formula, space group, system, expt., functional, remark, result
Ba2RhPt3Bi4, P-4m2, -, -, r2SCAN+rVV10, -, 400–700 nm absorption cross section per volume of a sphere in water in the small-particle limit 21 μm²/μm³; 700–1350 nm absorption cross section per volume of a sphere in water in the small-particle limit 7.6 μm²/μm³
Ac3 Cl3 Mo1 O6, "P6₃/m, #176", -, -, DFT-r2SCAN, -, V/N 17.4 Å³ per atom
Pd2 Pt2 Sn1, "C2/m, #12", -, -, DFT-r2SCAN, -, ΔHf -0.34 eV per atom
Bi2 La7 N2 Si1, "I4/mmm, #139", -, -, r2SCAN+rVV10, -, imaginary dielectric function ε2 (interband only) at 3 eV 11; imaginary dielectric function ε2 (interband only) at 5 eV 8.7
Ag2 Te3 Zr1, "C2/m, #12", -, -, r2SCAN+rVV10, -, B/G ratio 2.28; longitudinal acoustic velocity 3.07 km s⁻¹; S-wave velocity VS 1.62 km s⁻¹; average sound velocity 1.81 km s⁻¹; Debye characteristic temperature 178 K; amorphous limit of the lattice thermal conductivity 0.38 W/m-K
Cr1 Ge1 O6 V1, "P4₂nm, #102", -, -, r2SCAN+U, -, second-order elastic constant C11 293 GPa; second-order elastic constant C12 202 GPa; second-order elastic constant C13 151 GPa; second-order elastic constant C33 511 GPa; second-order elastic constant C44 109 GPa; second-order elastic constant C66 236 GPa
C₇H₉BO₃, "P2₁/c, #14", -, -, r2SCAN+rVV10 shifted to the HSE06 gap, -, zero-frequency electronic refractive index 1.75; high-frequency relative permittivity 3.08; refractive index at 589 nm 1.80; Δn (long-wavelength limit) 0.306; birefringence at 589 nm 0.350; Abbe no. 23
Co3 Fe1, "P4/mmm, #123", -, -, DFT-r2SCAN, -, EFG Vzz (Fe) 2.21 ×10²¹ V/m²; asymmetry parameter of the electric field gradient at Fe 0.00
Mn13FeSi2O22, P-3m1, -, -, r2SCAN+U, -, nearest-neighbour Si–O distance 1.62 Å; nearest-neighbour Mn–O distance 1.89 Å; nearest-neighbour Fe–O distance 2.11 Å
Magnéli phase V₅O₉, "P1̄, #2", -, Curie-Weiss temperature -18 K (fit above the metal-insulator transition), DFT-r2SCAN, -, T_Curie 498 K; magnetic transition temperature (MFA) 750 K; paramagnetic Curie–Weiss temperature 704 K; bandwidth of the spin-wave dispersion 493 meV
C₄H₆N₆O, "Cc, #9", -, -, r2SCAN with spin–orbit coupling, -, spin splitting ΔEVB 0.00 meV; spin-orbit-induced spin splitting in the conduction band 0.00 meV
Al2 Ga7 Y3, "Cmmm, #65", -, -, DFT-r2SCAN, -, orbital-resolved DOS at EF for Y 4d (eV⁻¹ per Y atom) 0.46; orbital-resolved DOS at EF for Ga 4s (eV⁻¹ per Ga atom) 0.055; orbital-resolved DOS at EF for Ga 4p (eV⁻¹ per Ga atom) 0.18; orbital-resolved DOS at EF for Al 3p (eV⁻¹ per Al atom) 0.13
Ag1 Au2 Sn1, "Fm3̄m, #225", 119Sn Mössbauer spectrum, -, DFT-r2SCAN, -, Sn isomer shift relative to CaSnO₃ or SnO₂ 2.54 mm/s; quadrupolar splitting for Sn 0.00 mm/s
HfPdCu, P4/nmm, -, -, DFT-r2SCAN, -, reflectivity (450 nm) 47 %; reflectivity (550 nm) 43 %; reflectivity (633 nm) 44 %; reflectivity (650 nm) 44 %
Sc2 Y3 Zn3, "Immm, #71", -, -, DFT-r2SCAN, -, number of electrons in occupied 4d states per Y atom 2.4; barycentre of the filled part of the Y 4d band referenced to the Fermi energy -1.56 eV; number of electrons in occupied 3d states per Sc atom 1.9; barycentre of the filled part of the Sc 3d band referenced to the Fermi energy -0.81 eV; number of electrons in occupied 3d states per Zn atom 9.9; barycentre of the filled part of the Zn 3d band referenced to the Fermi energy -7.14 eV
Gd3 O6 Y1, "R3̄, #148", -, -, DFT-r2SCAN, -, linear pressure coefficient of Eg 20.7 meV/GPa; computed slope of Eg versus the natural logarithm of volume -2.95 eV; computed volume deformation potential of the minimum direct band gap -3.16 eV; volume scaling exponent of the magnetic moment 0.02; bulk modulus B 142 GPa
Ra2LuBiO6, Fm-3m, -, -, DFT-r2SCAN, -, energy above hull (E_hull) 0.0 meV/atom; energy of cohesion 5.27 eV per atom; crystallographic density Dx 9.68 g/cm³; formation energy per atom including spin-orbit coupling -2.566 eV per atom
Pd3 Sr1 Zn9, "C2/m, #12", -, -, DFT-r2SCAN, -, unscreened plasma frequency 4.92 eV; root mean square (RMS) electron velocity on the Fermi surface 6.34 ×10⁵ m/s; ρλ 14.3 ×10⁻¹⁶ Ω m²; smallest intraband plasma frequency 4.36 eV; ħω_p (max) 5.49 eV; resistivity–mean free path product along the best axis 11.9 ×10⁻¹⁶ Ω m²
thenardite (Na₂SO₄), "Fddd, #70", -, -, DFT-r2SCAN, -, electron effective mass along [010] 0.53 mₑ; a-axis electron effective mass 0.53 mₑ; electron m* (∥ c) 0.54 mₑ
O6 Pt1 Y2 Zn1, "P2₁/c, #14", -, -, DFT-r2SCAN, -, computed min. direct gap (incl. SOC) 2.20 eV
Ba1 Cu2 Sb2 Se6, "P1̄, #2", -, -, r2SCAN+rVV10, -, energy above hull (E_hull) 150 meV/atom; energy of cohesion 3.46 eV per atom; crystallographic density Dx 4.93 g/cm³; formation energy per atom including spin-orbit coupling -0.515 eV per atom
LiAsF₆·3H₂O, "P6₃mc, #186", -, -, r2SCAN+rVV10, -, conduction-band effective mass parallel to the ab plane 0.97 mₑ; electron m* (∥ c) 1.1 mₑ
K3 Np1 S6 Sn2, "C2/m, #12", -, -, r2SCAN+rVV10, -, barycentre of the filled part of the Sn 5s band referenced to the Fermi energy -5.44 eV; number of electrons in occupied 5p states per Sn atom 1.7; number of electrons in occupied 3p states per S atom 4.7; barycentre of the filled part of the S 3p band referenced to the Fermi energy -2.74 eV
Fe1 Ga2 Hf3 Zr3, "P6̄2m, #189", -, -, DFT-r2SCAN, -, ρλ figure of merit along the worst transport axis 33.7 ×10⁻¹⁶ Ω m²
Mn1 Ti1 W2, "F4̄3m, #216", -, -, DFT-r2SCAN, -, ΔHf 0.01 eV per atom
Cd1 Cl6 La1 Rb1, "P3̄1c, #163", -, -, r2SCAN+rVV10, -, ΔE(VB1–VB2) 0.00 eV
O6 Sb1 Tl1 U1, "Imma, #74", -, -, DFT-r2SCAN, -, nearest-neighbour Sb–O distance 1.97 Å; nearest-neighbour U–O distance 2.06 Å; nearest-neighbour Tl–O distance 2.61 Å
B2 C1 Fe2 La2, "C2/m, #12", -, -, DFT-r2SCAN, "With all its spins parallel, the crystal lies 23 meV per spin above this order in r2SCAN, which is far less than in the model. So its spins don't follow the model, and none of these values can be relied on", mean combined spin moment of each Fe atom and the polarization it induces 0.89 Bohr magnetons
K3 La2 O6 Tl1, "C2/m, #12", -, -, DFT-r2SCAN, -, energy above hull (E_hull) 40 meV/atom; energy of cohesion 4.73 eV per atom; crystallographic density Dx 5.45 g/cm³; formation energy per atom including spin-orbit coupling -2.257 eV per atom
Au1 Ga4 Pd1 Sc2, "Amm2, #38", -, -, DFT-r2SCAN, -, G-modulus 59.5 GPa; elastic modulus (E) 152 GPa; Poisson's ratio 0.28; crystallographic density Dx 8.15 g/cm³; bulk modulus B 116 GPa; elastic anisotropy (universal index) 0.43
Ti1 Y1 Zr1, "Pmmn, #59", -, -, DFT-r2SCAN, -, magnetic moment 0.00 Bohr magnetons per atom
Co1 Ga2 La1 Ru1, "I4̄m2, #119", -, -, DFT-r2SCAN, -, modulus of the cobalt nuclear quadrupole coupling e²Qq/h 16.5 MHz; highest nuclear quadrupole resonance frequency of cobalt 3.53 MHz; EFG Vzz (Ru) 7.74 ×10²¹ V/m²; asymmetry parameter of the electric field gradient at Ru 0.00; modulus of the ruthenium nuclear quadrupole coupling e²Qq/h 86.1 MHz; highest nuclear quadrupole resonance frequency of ruthenium 25.8 MHz